First-principles data

crystal, space group, system, theory, remark, result
tetragonal BaTiO3(001) thin film (space group P4mm) with platinum (001) top and bottom electrodes shorted together, -, "17 cation planes thick, ending in BaO, fcc Pt strained to fit the film, abrupt single-domain model, with Sr in place of all the outermost cations at its top interface, polarized toward the top interface", r2SCAN+rVV10, not checked against measurements, mid-film out-of-plane polarization as a fraction of the bulk value 98 %
InGaZnO4, P2/m, "W on In's site next to interstitial O, with its cations ordered, on the In site with 6 O neighbours at a mean 2.19 Å, net spin 0 μB at charge +1 and 1 μB at charge 0, in a metastable form at charge +1", DD-r2SCAN, such values missed their lab check, emission FWHM at 0 K for hole capture in charge state 0 0.48 eV
diffusion of the pair of substitutional P and a vacancy on Si sites along the Σ5 (310)[001] symmetric tilt grain boundary in fluorite CoSi2, -, -, RPBE, not checked against measurements, E_seg relative to the same defect in bulk CoSi2 (negative = bound) -1.60 eV
amorphous Ga-Zn mixed oxide with a molar Ga-to-Zn ratio of 2:1, -, "Ga atom (bonded to 4 O; 2.54 Å from the defect) at an O vacancy (charge +2; the missing O was bonded to 2 Ga and 1 Zn; nearest metals Ga at 2.1 Å, Zn at 2.1 Å, Ga at 2.5 Å, Zn at 2.8 Å and Ga at 3.1 Å)", DFT-r2SCAN, such values missed their lab check; a learned potential made the glass; includes a lasting rearrangement of the glass, C_Q(⁷¹Ga) 22.6 MHz; EFG tensor asymmetry 0.76
Ta2AlC, P63/mmc, Mo migration by the interstitial mechanism, DFT-r2SCAN, not checked against measurements, "Em in the (001) plane 1.18 eV; upper bound on the migration barrier for three-dimensional diffusion 8.72 eV; formation energy of the highest transition state for Mo migration, referenced to bulk Mo 3.90 eV"
HF2⁻ attack on a Si(OH)3-Ge(GeH3)3 cluster representing SiGe with Si–Ge bond rupture in aqueous medium, -, "3 further explicit waters, etchant at 1 mol/L, associative path", r2SCAN-D4/SMD//B3LYP-D4, this method missed its lab check, ΔG(separated reactants → product complex) at 25 °C -87.1 kJ/mol
"Cl in place of Al at the NiAl(110)/AlN(000-1) (wurtzite, N-terminated) coincidence interface", -, "one solute atom per 0.93 nm², matched at 8:11 surface cells, rotated by 12.4°, AlN strained by 3.7% and -2.7%", DFT-r2SCAN, "this method missed its lab check; an idealized interface, with no sites tried inside the AlN; the conductor would break within itself first", "Rice-Wang change in work of separation per solute atom, solute on the NiAl fracture surface (negative if embrittling) -2.68 eV; change in ideal work of separation per unit area on solute segregation, solute remaining on the NiAl surface -0.46 J/m^2"
HZO, "Pc, #7", "C-for-O substitution paired with an Y-for-Hf substitution, polar orthorhombic phase, Hf and Zr in alternate (001) planes, charge 0, spin 1/2, on the O site with 2 Hf and 2 Zr at a mean 2.19 Å, about C1 symmetry, nucleus: Y with 7 O at 2.16 to 3.02 Å and 1 C at 2.61 Å, part of the defect, 2.61 Å from the atom with the most spin", DFT-HSE06, this charge is never the stable one, Voronoi spin population of the atom 0.027 electrons; spin-up minus spin-down s occupation in the atom's PAW sphere 0.002 electrons; integrated p spin density inside the atomic PAW sphere 0.016 electrons; atomic d spin population ρd (PAW sphere) 0.021 electrons; f-electron spin density integrated over the atomic PAW sphere 0.005 electrons